First-principles data

Crystal & Case & Functional & Remark & Result \\
\hline
V_O near the interfaces of a ZrO$_{2}$/SiO$_{2}$ bilayer on Si(001) & a-SiO$_{2}$, 1.7 Å from interface 3, the 2nd SiO$_{2}$/ZrO$_{2}$ interface, site with 2 Si neighbours & HISS & one site in one model; one charge is only metastable; the same calculation in HSE06 missed its lab check & transition level above valence band of Si (+1/0) -0.69 eV \\
O vacancy near the interface of HfO2/SiO2 on Si(001) (model 2) & a-SiO$_{2}$, 2.8 Å from interface 3, the 2nd SiO$_{2}$/HfO$_{2}$ interface, site with 2 Si neighbours & TASK & one site in one model; a metastable level in HSE06; the carrier is trapped on other atoms nearby; its rebonding leaves an atom further out short of a bond; the defect moves or rebonds away from this site; not converged with the cell's size; the same calculation in HSE06 missed its lab check & transition level above valence band of Si (+2/+1) 0.48 eV \\
near-interfacial V_Si center in a SiO$_{2}$-on-Si(111) stack & d = 1.5 Å into Si from interface 2, 4 bonded Si neighbours & hybrid DFT (HSE06) & one site in one model; one charge is only metastable; the defect moves or rebonds away from this site; this method missed its lab check & transition level above valence band of Si (+2/+1) -0.36 eV; transition level below conduction band of Si (+2/+1) 1.49 eV; transition level above valence band of amorphous SiO2 (+2/+1) 3.28 eV; transition level below conduction band of amorphous SiO2 (+2/+1) 4.19 eV \\
an N vacancy near the interface of Si3N4 on Si(001) & 2.1 Å into the amorphous Si3N4 from interface 1 & hybrid DFT (HSE06) & one site in one model; one charge is only metastable; the defect moves or rebonds away from this site; this method missed its lab check & transition level above valence band of Si (+1/0) 1.87 eV; transition level above valence band of Si (+1/-1) 1.61 eV \\